Task: estimate the r2SCAN result for Bi1 Mn1 Pd6 in P4/mmm.
Answer: V/N 16 A^3/atom

Task: estimate the r2SCAN+rVV10 result for zinc-blende CdTe in F-43m.
Answer: theoretical density 5.75 g cm⁻³, E_hull (compound itself excluded from the hull) -287 meV atom⁻¹ and E_coh per atom 2.43 eV per atom
When it is measured, the density is 5.86 g/cm³ (300 K) and the cohesive energy is 2.06 eV per atom (heats of formation).

Q: What does HSEsol give for BeGeAs2 in I-42d?
A: The calculated minimum direct band gap is 1.59 eV, the theoretical density is 4.98 g cm⁻³ and the E_hull (compound itself excluded from the hull) is -65 meV atom⁻¹.

Task: estimate the r2SCAN result for Ni2Si in Pnma.
Answer: net spin moment 0.0 μB per atom